Computed values

Compound & Symmetry & Case & Method & Electron band mass [m₀] \\
\hline
Ga$_2$Al$_4$P$_5$As & Cm, no. 8 & biaxial ε$_∥$ = +1%, (001) plane & GGA-PBEsol & 0.34 \\